film of hexagonal InN(11-20) on NaCl-type LiH(100)
functional: r2SCAN+rVV10
work of separation W_sep: 0.935 J/m^2
minimum distance across the interface d_min: 1.91 angstrom
interfacial dipole shift: 0.994 eV

film of tetragonal YSi2(001) on B2 ErMg(100)
functional: r2SCAN+rVV10
work of separation W_sep: 3.05 J/m^2
minimum distance across the interface d_min: 2.71 angstrom
work function of YSi2 minus that of ErMg: 1.69 eV

film of tetragonal NiF2(101) on orthorhombic BaSiO3(001)
functional: r2SCAN+rVV10
work of separation W_sep: 1.07 J/m^2
minimum distance across the interface d_min: 2.05 angstrom
interfacial dipole shift: 2.44 eV

film of fcc Pt(111) on hexagonal V2AlC(0001)
functional: r2SCAN+rVV10
work of separation W_sep: 6.85 J/m^2
minimum distance across the interface d_min: 2.63 angstrom
work function of Pt minus that of V2AlC: 0.826 eV

film of α-Al(111) on orthorhombic Ag2SeO4(001)
functional: r2SCAN+rVV10
remark: this method failed a lab check: work of separation
work of separation W_sep: 4.11 J/m^2

film of hexagonal Re(0001) on orthorhombic NiSi(111)
functional: r2SCAN+rVV10
work of separation W_sep: 4.80 J/m^2
minimum distance across the interface d_min: 2.37 angstrom
work function of Re minus that of NiSi: 0.0998 eV

film of rock-salt LiF(100) on zircon-type NbBO4(110)
functional: r2SCAN+rVV10
work of separation W_sep: 0.447 J/m^2
minimum distance across the interface d_min: 2.00 angstrom
interfacial dipole shift: -1.40 eV

film of trigonal MgCl2(0001) on rhombohedral Al2O3(0001)
functional: r2SCAN+rVV10
work of separation W_sep: 0.300 J/m^2
minimum distance across the interface d_min: 2.78 angstrom
interfacial dipole shift: -0.592 eV